PBEsol predicts that Te migration in bulk fcc Rh (remark: the same calculation in r2SCAN missed its lab check) has an excess energy of Te on a substitutional site over the most favorable Te configuration there of 0.00 eV and an energy of substitutional Te paired with an Rh-site vacancy, relative to the lowest-energy Te state there of 1.45 eV.